Computed values

* CuBi (Pmma), r2SCAN structure, axes b < a < c: LAK + Boltzmann transport with a constant relaxation time (remark: the same calculation in r2SCAN missed its lab check on Hall coefficients for a constant mean free path; without dispersion, so weakly bound layers or chains may lie too far apart; so anisotropic that a polycrystal's value can lie far from the mean) ordinary weak-field Hall coefficient at 295 K (negative if electron-like) (field along a) 3.01 ×10⁻¹⁰ m³/C, ordinary weak-field Hall coefficient at 295 K (negative if electron-like) (field along b) -8.32 ×10⁻¹⁰ m³/C, ordinary weak-field Hall coefficient at 295 K (negative if electron-like) (field along c) 0.648 ×10⁻¹⁰ m³/C, ordinary weak-field Hall coefficient at 295 K (negative if electron-like) (averaged over directions) -1.55 ×10⁻¹⁰ m³/C